Computed values

Crystal & Space group & Case & Theory & Remark & Result \\
\hline
bare wurtzite ZnO(10-10) & - & ordered monolayer of the phosphonic acid C7H9O3P (R-PO(OH)2 → RPO3H* + H*, R = benzyl, H* on a surface anion), 3.98 molecules/nm², 2 per cell & rev-vdW-DF2 & this kind of calculation missed its lab check; such changes were mostly too negative; protons moved, so the layer isn't quite the equation's product & Φ$_{coated}$ − Φ$_{uncoated}$ (step in E$_{vac}$ at zero band bending) -0.04 eV \\
diamond cubic Si & Fd$\bar{3}$m, No. 227 & Ge$_{\mathrm{Si}}$–Zn$_{\mathrm{Si}}$ complex, charge 0, spin 1, about Cs symmetry, nucleus: Si with 1 Zn at 2.33 Å and 3 Si at 2.34 Å, 3.98 Å from the atom with the most spin & PBEsol on HSE06 geometries & the ground state is unsure & Voronoi atomic spin population ρ 0.019 electrons \\
gaseous RuCl(CO)⁺ & - & triplet, cation of: carbonylchlororuthenium & r2SCAN-D4//ωB97X-D3(BJ) & - & E$_{el}$(quintet) − E$_{el}$(triplet) 0.39 eV \\
asymmetric 61.9° grain boundary (1 -5 5)/(-7 -1 1) (Σ17) in fluorite AuAl2 & - & - & RPBE & not checked against measurements & excess energy of the grain boundary per unit area 0.7 J/m2 \\
the gas-phase reaction Ta(OtBu)5 → Ta(OH)(OtBu)4 + Me2C=CH2 & - & - & r2SCAN-D4//ωB97M-V & not checked against measurements & single-step enthalpy barrier at 298 K 181.6 kJ mol⁻¹ \\
H adatom on Rh(111) precovered with 6.0 N atoms per nm² & - & surface cell area 1.01 nm² & rev-vdW-DF2 & the layer rearranges into a lower form than its reference & q$_{Bader}$(ads) -0.13 e; Δφ on adsorption 0.00 eV; highest unscaled harmonic adsorbate frequency ω$_{max}$ 1156 cm⁻¹ \\
gaseous P(OEt)3⁺ & - & doublet, cation of: triethoxyphosphine & ωB97X-D3(BJ) & - & P–O distance (center to ligand) 1.550 Å; oxygen–phosphorus–oxygen angle 109 deg \\
beta-Si$_3$N$_4$ (0001) surface, 6.0 NH$_2$/nm² + 6.0 NH/nm² & - & reaction N-H* + N-Hf(NMe2)3* → (N)2Hf(NMe2)2* + HNMe2 (later ligand exchange; following N-H* + Hf(NMe2)4 → N-Hf(NMe2)3* + HNMe2; the grafted Hf is bonded to one NH and one NH2 of the surface), 1.50 nm² surface cell & r2SCAN+rVV10 & - & Bader charge of reacting H (TS) 0.48 e; Bader charge of reacting Hf (TS) 2.50 e \\
aqueous reaction HF + H4O6Si4 (SMILES O1[SiH]2O[SiH]3O[SiH]1O[SiH](O2)O3) → H5FO6Si4 (SMILES O[SiH]1O[SiH]2O[SiH](F)O[SiH](O1)O2) & - & 1 M undissociated species in pure water, implicit solvent only & ωB97M-V/SMD//B3LYP-D4 & checked against only a few measurements; the continuum hydrates HF too weakly & reaction Gibbs energy Δ$_r$G at 25 °C -80.1 kJ mol⁻¹; reaction electronic energy -110.4 kJ mol⁻¹ \\
W-rich antiphase boundary on (0 0 1) with displacement vector 1/3[0 0 -1] in C11b WSi2 & - & - & r2SCAN & - & excess volume per area (against the perfect crystal with as many atoms) 0.35 Å; closest Si-Si approach 2.58 Å; nearest-neighbor Si-W distance (shortest) 2.57 Å; closest W-W approach 2.84 Å \\
hydroxylated bixbyite In2O3(111), with 3.4 bridging OH per nm², after replacing 3.4 OH per nm² by Cl & - & removal of one surface atom as InCl3(g), 1.78 nm² cell & RPBE//r2SCAN+rVV10 & not checked against measurements; an upper bound & energy required for removal at the least strongly held site found, any ligands being taken from the surface 3.25 eV \\
SiF3I adsorbed on Si/Ti-terminated C54-TiSi2(131) (axes a < b < c) & - & - & rev-vdW-DF2 & this method missed its lab check & E$_{ads}$ (negative if bound) -0.88 eV; formation energy referenced to gas-phase HF, SiH$_4$, HI and H$_2$ -5.30 eV \\
the aqueous cleavage of the Ge-Si bond of Ge(SiH3)F2-SiH3 (a cluster model of SiGe) by F⁻ & - & 3 further explicit waters, etchant at 1 mol/L, associative path & ωB97M-V/SMD//B3LYP-D4 & this method missed its lab check & electronic energy of the third intermediate relative to the separated reactants (with the bond broken and a new group on the center) 63.4 kJ/mol; electronic energy of TS4 (H transfer) relative to the separated reactants 67.9 kJ mol⁻¹; electronic energy of the post-reaction complex with respect to the separated reactants -95.4 kJ mol⁻¹ \\
AlCl3 adsorbed on H-terminated diamond(111) (one H per surface C) & - & molecular adsorption, coverage 1.14 nm⁻² & HSE06-D3//r2SCAN+rVV10 & not checked against measurements & adsorption energy relative to ½ Al$_2$Cl$_6$ 0.17 eV \\
initially bare Si0.5Ge0.5(100), with buckled dimers (p(2×2)), after adsorbing 8.2 F per nm² & - & reaction 1/2 F2(g) → F(surface), 1.23 nm² surface cell & (RPA+rSE)@PBEsol//r2SCAN+rVV10 & r2SCAN+rVV10 missed its lab check on metals; a rebuilt layer, which a real surface needn't reach; one random arrangement of the alloy & mean ΔE$_{rxn}$ from zero up to this coverage -4.44 eV \\
scandium-doped Hf$_{0.5}$Zr$_{0.5}$O$_2$ in the polar Pca2_1 phase, Sc on 6.25% of cation sites with compensating V_O on 1.56% of O sites & - & (111) film, equibiaxial strain +1%, one SQS realization, cell contents Hf$_{15}$Zr$_{15}$Sc$_2$O$_{63}$ & LDA & not checked against measurements & unit-cell edge length a 5.205 Å; b 5.012 Å; c lattice parameter 5.048 Å \\